Within PBEsol+D3, MgSiAs2 [P3m1] is found to have a volume per atom of 23.3 Å³/atom.
Within PBEsol, rhombohedral Ta5CN4 [R-3m, rhombohedral] is found to have a volume per atom of 10.6 Å³/atom.